DFT results

Formula	Case	Theory	Remark	Coverage-induced shift of the transition-state energy from its clean-surface value, both relative to the gas phase [eV]
the reaction RuCp2* → Ru(Cp)* + (Cp)* on Ru(0001) precovered with 1.3 (Cp) per nm²	1.59 nm² cell	r²SCAN+rVV10//rev-vdW-DF2	the same calculation in rev-vdW-DF2 missed its lab check on clean surfaces' barriers; DFT didn't follow the whole path; it binds differently on the clean surface; the clean surface's value is doubtful	0.60